According to ωB97X-D3(BJ), the reactant complex of the gas-phase protolysis MoO2Br2 + (CH3)3CNH2 → MoO2((CH3)3CNH)Br + HBr (singlet spin state) has a relative entropy at 298 K and 1 bar (vs. separated reactants) of -180.3 J/(mol K) and a Hirshfeld charge of the first reactant fragment of -0.27 e.

At the r²SCAN+rVV10 level, bis(2,4-dimethylpentadienyl)ruthenium adsorbed on a full inhibitor layer of acetic acid (bound by AcOH → C2H3O2* + ½ H2; 7.6 per nm²), less one molecule per cell, on bare Ru(0001) (1.57 nm² cell) (remark: not checked against measurements) shows a molecular ΔE$_{ads}$ (negative for binding) of -0.60 eV.

According to r²SCAN+rVV10, boron- and yttrium-codoped wurtzite AlN, with 8.33% and 8.33% of cation sites occupied, respectively (fully relaxed Al$_{40}$B$_4$Y$_4$N$_{48}$ supercell, one special quasi-random structure) (remark: this method missed its lab check) has an electromechanical coupling factor kt² of 8.7 %.

At the B2GP-PLYP-D3(BJ)//ωB97X-D3(BJ) level, the gas-phase ion-pair formation e⁻ + SbClBr → SbCl⁺ + Br⁻ + e⁻ (remark: not checked against measurements) shows a thermodynamic energy threshold E$_{thr}$ at 0 K of 7.79 eV.

At the CCSD(T)//ωB97X-D3(BJ) level, the gas-phase ion-pair formation e⁻ + AlMe(OH) → AlMe⁺ + OH⁻ + e⁻ (remark: not checked against measurements) shows a thermodynamic energy threshold E$_{thr}$ at 0 K of 10.02 eV.

At the a mean-field microkinetic model on optB88-vdW//rev-vdW-DF2 (worse than guessing on published processes) level, [RhCl(CO)$_2$]2 + Al(CH$_3$)$_3$ thermal ALD of Rh on an Rh(111) substrate (doses: 10 Pa for 2 s then 100 Pa for 10 s, with 5 s purges) (remark: this model missed its lab check; the model has no sink for the precursor's carbon, so any that stays limits growth; no growth of Rh, with solid C favoured; that may be false, as this functional puts deposition too far uphill) shows a net per-cycle Rh growth at 100 °C of 0.00 atoms/nm², a net per-cycle Rh growth at 200 °C of 0.00 atoms/nm², a net per-cycle Rh growth at 300 °C of 0.00 atoms/nm² and a net per-cycle Rh growth at 400 °C of 0.00 atoms/nm².

At the optB88-vdW//rev-vdW-DF2 level, the reaction HCOOH* → CHOH* + O* on Mo(110) precovered with 5.3 Cl per nm² (1.12 nm² cell) (remark: not checked against measurements; the layer rearranges into a higher form than its reference, and a lower one may exist) shows a reaction energy at infinite separation of the adsorbed species of -0.95 eV.

According to DFT-r2SCAN, an excess Au atom in non-crystalline Ru$_{50}$Ta$_{50}$ (starting positions at the largest voids, after relaxation, mean over sites) (remark: this method missed its lab check; a learned potential made the glass; single hops understate the barrier to diffusion) has a smallest single-jump activation barrier of 1.44 eV.

According to r²SCAN-D4//ωB97X-D3(BJ), the gas-phase dissociation Zr(iPr)Cl3 → Zr(iPr)Cl2 + Cl (remark: not checked against measurements) has a bond dissociation energy at 0 K of 5.06 eV.

According to B3LYP-D4/C-PCM, TS2 for H$_3$PO$_4$-assisted Si–N hydrolysis of Si(NH$_2$)F$_2$-NH$_2$ (Si3N4 cluster model) in water (3 further explicit waters, etchant at 1 mol/L, associative path; at this point: H transfer) has a length of the Si–N bond to the leaving group of 1.970 Å and a magnitude of the unstable-mode frequency of 850 cm⁻¹.

According to transition-state theory on optB88-vdW//r²SCAN+rVV10, the reaction [C2H5O]* + Hf(NMe2)4 → NMe2* + [C2H5O]Hf(NMe2)3 (Hf(NMe2)4 = tetrakis(dimethylamido)hafnium) at a full inhibitor layer of ethanol (bound by EtOH + OH* → C2H5O* + H2O; 4.1 per nm²), less one molecule per cell, on amorphous TiO2 with 4.1 OH per nm² (1.46 nm² cell, gas at 10 Pa) (remark: not checked against measurements; a higher saddle may lie on the way; in the adsorbed product the ligand only bridges to the surface; no saddle was found; one patch of a glass that a learned potential made; the products lie above the transition state; with estimated vibrations) has a log10 of the net rate per site in s⁻¹ at 150 °C, ignoring competing reactions of 0.6, a log10 of the net rate per site in s⁻¹ at 250 °C, ignoring competing reactions of 3.0 and a log10 of the net rate per site in s⁻¹ at 350 °C, ignoring competing reactions of 3.0.

At the CCSD(T)//PBE0-D3(BJ) level, the gas-phase reaction TiCl3(NEt2) → TiHCl3 + EtN=CHMe (remark: not checked against measurements) shows a molar enthalpy of reaction, Δ_rH_m, at 298 K of 227.5 kJ/mol.